DFT results

Calculations on V on Si's site near the interface of SiO2 on the polar faces of 4H-SiC (1.3 Å into the 4H-SiC from interface 2, the C face, (000-1), of 4H-SiC against SiO2, at a site bonded to 4 C) with HSE (remark: one site in one model; this method missed its lab check) yield an isotropic V-51 hyperfine coupling of the atom with the most spin (charge state -3) of -149.1 MHz.